First-principles data

Within PBE+U, MnTiO4 (I41md) is found to have a formation energy of -2.5 eV/atom.
Within r²SCAN, Na3CaMnO5 (P1) is found to have a formation energy of -2.0 eV/atom.